## Ca4AgAu2Bi [R-3m, No. 166]
hybrid DFT (HSE06) results
V/N: 27.1 Å3/atom

## PtPdAuBi [F-43m], Mg substituting for Bi, 1 in 8
r2SCAN+SOC results
density of states N(E) averaged over approximately EF ± 0.4 eV: 0.427 states/eV per atom

## BaMgPt2Al [I-4m2, No. 119], (100)-oriented surface, 8.6 Å thick film
DFT-LDA results
remark: doubtful: it includes the strain energy of another functional's geometry
γ_surf: 1.23 J m-2

## CaHgBr2 [R-3m], (11-20) surface, 8.3 Å film
DFT (PBEsol) results
EA: 2.77 eV